Simulation summary

| crystal | space group | system | theory | remark | ΔE$_{sub}$ [eV] |
|---|---|---|---|---|---|
| Ta$_4$NbC$_5$ | C2/m, monoclinic | tungsten dopant on a tantalum site ($\mathrm{W_{Ta}}$) (site 2 of 2), sublattice concentration 1/12 | r2SCAN | - | 1.9 |
| ScIn$_2$Al$_3$N$_6$ | P3m1, trigonal | zinc dopant on an indium site ($\mathrm{Zn_{In}}$) (site 1 of 2), sublattice concentration 1/6 | PBE | doubtful: it includes the strain energy of another functional's geometry | 0.5 |
| B2 NiGa | Pm-3m | Pb substituting for Ga, 1 in 16 | PBE | - | 2.3 |
| Mg$_2$CoZnO$_4$ | Pmm2, orthorhombic | antimony dopant on a cobalt site ($\mathrm{Sb_{Co}}$), sublattice concentration 1/4 | PBEsol | - | 1.2 |
| Li2PtOsO6 | R-3 | Ta substituting for Os, 1 in 4 | PET-OMAD-S (machine-learned potential) | - | -6.2 |
| Sn$_2$Si$_3$C$_5$ | P3m1, trigonal | nitrogen dopant on a carbon site ($\mathrm{N_{C}}$) (site 5 of 5), sublattice concentration 1/15 | AM05 | doubtful: it includes the strain energy of another functional's geometry | -0.3 |
| GaAl | R-3m, rhombohedral | lead dopant on a gallium site ($\mathrm{Pb_{Ga}}$), sublattice concentration 1/25 | SevenNet-l3i5 (machine-learned potential) | doubtful: it relaxed to a cell whose proportions differ from the given one's by over 8% | 0.7 |
| CdHgSTe | R3m, rhombohedral | selenium dopant on a tellurium site ($\mathrm{Se_{Te}}$), sublattice concentration 1/7 | r2SCAN | doubtful: it includes the strain energy of another functional's geometry | -0.5 |
| chalcopyrite NaPN$_2$ | - | silicon dopant on a phosphorus site ($\mathrm{Si_{P}}$), sublattice concentration 1/8 | PBEsol | - | 0.8 |
| CsRbCl$_2$ | P4/mmm, tetragonal | selenium dopant on a chlorine site ($\mathrm{Se_{Cl}}$), sublattice concentration 1/16 | PBEsol | - | 3.3 |
| Sn$_3$SiGe$_4$ | Cm, monoclinic | indium dopant on a tin site ($\mathrm{In_{Sn}}$) (site 1 of 3), sublattice concentration 1/12 | vdW-DF-cx | doubtful: it includes the strain energy of another functional's geometry | 0.3 |
| Al$_4$PAsSb$_2$ | R3m, rhombohedral | silicon dopant on a phosphorus site ($\mathrm{Si_{P}}$), sublattice concentration 1/4 | PBE | - | 1.6 |